Computed values

ZrSe2 (space group R-3m) was studied in DD-RSH-CAM, where its computed electronic band gap equals 0.90 eV. Experiment gives ZrSe2 (P-3m1) an optical gap of 1.2 eV (nominal composition, actually Se-deficient, optical measurements).
Hg3Zn5S8 (space group P3m1) was studied in r²SCAN, where its computed electronic band gap equals 0.73 eV.